Simulation summary

Crystal	Space group	Functional	Energy of formation [eV per atom]
KNbS6	Cc	r2SCAN meta-GGA	-0.83